DD-RSH-CAM gives the Naᵢ defect in rhombohedral LiNbO₃ [R3c] (remark: the guest may have taken a host atom's site; this charge state isn't settled) a nearest-neighbour Na–O distance, charge state +1 of 2.17 Å and a nearest-neighbour Na–O distance, charge state 0 of 2.16 Å.
DFT (r2SCAN) predicts that the Na(Hf) defect in tetragonal HfO₂ has a nearest-neighbour Na–O distance, charge state -1 of 2.25 Å and a displacement of Na from the lattice site in charge state -1 of 0.11 Å.
DD-RSH-CAM gives the Naᵢ defect in ordered Hf₀.₅Zr₀.₅O₂ [P1̄] (an ordered alloy) a nearest-neighbour Na–O distance, charge state +1 of 2.03 Å and a nearest-neighbour Na–O distance, charge state 0 of 2.04 Å.
hybrid DFT (HSE06) gives the Na(Si) defect in low quartz (SiO₂) a nearest-neighbour Na–O distance, charge state +3 of 2.19 Å, a displacement of Na from the lattice site in charge state +3 of 2.37 Å, a nearest-neighbour Na–O distance, charge state +1 of 2.34 Å, a displacement of Na from the lattice site in charge state +1 of 2.00 Å, a nearest-neighbour Na–O distance, charge state -1 of 2.14 Å and a displacement of Na from the lattice site in charge state -1 of 1.62 Å.
DFT (r2SCAN) gives the Na(Sn) defect in cassiterite (SnO₂) a nearest-neighbour Na–O distance, charge state 0 of 2.06 Å, a displacement of Na from the lattice site in charge state 0 of 0.26 Å, a nearest-neighbour Na–O distance, charge state -1 of 2.14 Å, a displacement of Na from the lattice site in charge state -1 of 0.00 Å, a nearest-neighbour Na–O distance, charge state -2 of 2.15 Å and a displacement of Na from the lattice site in charge state -2 of 0.04 Å.
DD-RSH-CAM gives interstitial Na in alpha-TeO2 [P41212] a nearest-neighbour Na–O distance, charge state +1 of 2.11 Å.
DD-RSH-CAM predicts that the Na(Ga) defect in beta-Ga₂O₃ [C2/m] (on the 4i site with 6 O neighbours at a mean 1.99 Å) has a nearest-neighbour Na–O distance, charge state +1 of 2.16 Å, a displacement of Na from the lattice site in charge state +1 of 0.15 Å, a nearest-neighbour Na–O distance, charge state -1 of 2.12 Å, a displacement of Na from the lattice site in charge state -1 of 0.07 Å, a nearest-neighbour Na–O distance, charge state -2 of 2.12 Å and a displacement of Na from the lattice site in charge state -2 of 0.03 Å.
DFT (r2SCAN) predicts that Na on Zn's site in ZnInGaO4 [R3m] has a nearest-neighbour Na–O distance, charge state 0 of 2.13 Å, a displacement of Na from the lattice site in charge state 0 of 0.05 Å, a nearest-neighbour Na–O distance, charge state -1 of 2.14 Å and a displacement of Na from the lattice site in charge state -1 of 0.06 Å.